Calculated properties

Calculations on the (0001) surface of YBiO3 (space group R-3) (14.8 Å film) with MS1 yield an IP of 6.1 eV. Calculations on the (001) surface of scheelite-type KTcO4 (space group I41/a) (6.3 Å film) with r²SCAN yield an IP of 7.9 eV. Calculations on the (100) surface of NaBTiO4 (space group I-4) (12.3 Å film) with r²SCAN yield an IP of 5.3 eV. Calculations on Zr₂N₂Se (101̄1) (space group P6₃/mmc, No. 194) (6.1 Å thin film) with HISS yield an IP of 6.8 eV. With HSEsol, we obtain for the (100) face of AgInS₂ (silver indium sulfide) (space group Pna2₁, No. 33) (3.5 Å thin film) an IP of 6.5 eV. Calculations on the (100) surface of MgPb4Se5 (space group C2/m) (18.3 Å film) with GGA-PBEsol yield an IP of 4.4 eV. With SCAN+rVV10, we obtain for Na₂PdSe₂ (100) (space group Cmc2₁, No. 36) (7.4 Å thin film) an IP of 3.9 eV. With GGA-PBEsol, we obtain for ordered CdSe₀.₈Te₀.₂ (100) (space group I4̄, No. 82) (4.9 Å thin film) an IP of 5.6 eV. With LDA, we obtain for a sheet of SrI₂ (strontium iodide) (space group R3̄m, No. 166) (3L) an IP of 6.7 eV. With LDA, we obtain for Bi₂OSF₂ (110) (space group Pmc2₁, No. 26) (6.9 Å thin film) an IP of 6.8 eV. With vdW-DF, we obtain for B1 strontium sulfide (110) (4.2 Å thin film) an IP of 4.3 eV. With HISS, we obtain for Cs₂SrZn₂S₄ (010) (space group C2/m, No. 12) (8.1 Å thin film) an IP of 5.1 eV. With r2SCAN+D3(BJ)-ATM, we obtain for a neutral vacant S site (Va_S) (site 4 of 4) in a sheet of ScPS₄ (scandium thiophosphate) (36-atom host supercell) (remark: doubtful) an IP of 6.4 eV. With r²SCAN, we obtain for a neutral vacant Se site (Va_Se) (site 2 of 3) in a sheet of In₂Ga₂Se₃Te (32-atom host supercell) (remark: doubtful) an IP of 5.7 eV. Calculations on the (0001) surface of alpha-Ga2O3 (space group R-3c) (4.5 Å film) with GGA-PBEsol yield an IP of 6.2 eV. Calculations on Pb₂TaRuO₆ (112̄0) (space group R3̄, No. 148) (11.3 Å thin film) with HSE yield an IP of 5.4 eV. With HISS, we obtain for a P dopant on a Si site (P_Si) in a sheet of SiC (silicon carbide) (with 4.17% phosphorus) an IP of 3.4 eV. Calculations on a sheet of Ag₂TeI₆ (space group P3̄1m, No. 162) (1 layer thick) with PBEsol+D3(BJ) yield an IP of 5.8 eV. With HSEsol+SOC, we obtain for ordered Ga₀.₅Al₀.₅Sb (100) (space group Pmn2₁, No. 31) (13.0 Å thin film) an IP of 5.0 eV. With HSE, we obtain for the (112̄0) face of CsIBr₂ (cesium dibromoiodide) (space group R3̄m, No. 166) (12.8 Å thin film) an IP of 6.7 eV. With MS0, we obtain for LiAuS₂ (100) (space group C2/m, No. 12) (16.8 Å thin film) an IP of 6.1 eV. With HISS, we obtain for Cs₂MnF₂Cl₄ (100) (space group I4/mmm, No. 139) (6.9 Å thin film) an IP of 8.2 eV. Calculations on MgCd₂ZnSe₄ (112̄0) (space group P3m1, No. 156) (4.2 Å thin film) with HSE yield an IP of 6.7 eV. Calculations on SrSn₂Se₃ (101̄0) (space group P3̄m1, No. 164) (11.1 Å thin film) with WC yield an IP of 4.8 eV. Calculations on a sheet of ZrSn₂SSe₅ (space group Cm, No. 8) (1 layer thick) with HSE06+D3 yield an IP of 6.5 eV. With GGA-PBEsol, we obtain for Pb₄CdS₅ (001) (space group I4/m, No. 87) (8.8 Å thin film) an IP of 4.6 eV. With HISS, we obtain for Ga₄GeSb₂Te (100) (space group I4̄2m, No. 121) (6.0 Å thin film) an IP of 5.2 eV. With GGA-PBEsol, we obtain for the (010) face of Cu₂GeS₃ (copper germanium sulfide) (space group Fdd2, No. 43) (11.2 Å thin film) an IP of 5.1 eV. With HSE, we obtain for Na₂PtS₂ (010) (space group Immm, No. 71) (9.9 Å thin film) an IP of 5.4 eV. With HSE06+D3(BJ), we obtain for a sheet of HBiSe2O6 (space group Cmc21) (2 layers) (remark: doubtful) an IP of 6.7 eV. With HSE12, we obtain for a sheet of ordered In₀.₅Ga₀.₅Se (space group C2/m, No. 12) (1 layer thick) an IP of 6.5 eV. With r²SCAN, we obtain for La₄CoCl₅ (100) (space group C2/m, No. 12) (16.0 Å thin film) an IP of 2.6 eV.